Q: What does LAK on r2SCAN geometries give for an O atom (bonded to 2 In, 1 Ga and 1 Zn at 1.86 to 2.49 Å) in reduced-density amorphous InGaZnO4 (ρ = 5.53 g cm⁻³) (defect-free, quenched sample 1) (remark: such values missed their lab check; a learned potential made the glass)?
A: The C_Q(¹⁷O) is 3.46 MHz.